DFT results

* Mg3Pd4In (I4/mmm), (001) surface, ending in 2 Pd over 2 Mg and, on the other side, ending in MgIn over 2 Pd: r2SCAN γ_avg 1.56 J/m², mean tensile surface stress averaged over in-plane directions 1.5 N/m